1. MgHg$_2$Be$_2$Se$_5$ in I$\bar{4}$m2: r2SCAN effective mass of electrons 0.13 mₑ
2. AuC$_2$N$_3$ in Cmcm: rev-vdW-DF2 effective mass of electrons 0.27 mₑ
3. C18H12N4 in P-1, +3% biaxial strain in the (001) plane, other dimensions held: vdW-DF2 (remark: doubtful) effective mass of electrons 1.73 mₑ
4. C$_{10}$H$_4$F$_2$O$_2$Te in Pnma: rVV10 effective mass of electrons 2.36 mₑ